Calculated properties

| formula | space group | case | method | average volume per atom [Å³ per atom] |
|---|---|---|---|---|
| ordered Sn₀.₂₅Si₀.₂₅Ge₀.₅ | I4̄2d, No. 122 | biaxially strained by +3% in the (001) plane | PBEsol | 25 |
| Mg2SnSiN4 | I-4 | +1.5% biaxial strain in the (001) plane | PBEsol | 12 |
| intermetallic NbWAl₁₀ | P312, No. 149 | biaxially strained by +1% in the (0001) plane | MACE-MPA-0 (machine-learned potential) | 16 |
| ordered Sn₀.₅Ge₀.₅Te | Imma, No. 74 | - | PBE | 30 |